Crystal; Symmetry; Theory; Remark; ΔE_mix vs. I4/mmm Ba2BeN2 and I4/mmm Ca2BeN2 [meV/atom]
BaCaBeN2; Cmcm; PBEsol; doubtful: the cell and its end members may not have kept one structure; 77.12